Oxygen-site nitrogen complexed with zirconium-site yttrium (N_O–Y_Zr) in monoclinic ZrO2 (charge +1, spin 1/2, on the O site with 3 Zr at a mean 2.09 Å, about C1 symmetry, nucleus: Zr with 7 O at 2.04 to 2.30 Å, 3.14 Å from the atom with the most spin) was studied in DD-PBE0 on HSE06 geometries (remark: the isotropic part is numerically unsure by about 3 MHz; the isotropic part lacks core polarization), where its ⁹¹Zr Fermi contact term A_iso equals -16.7 MHz.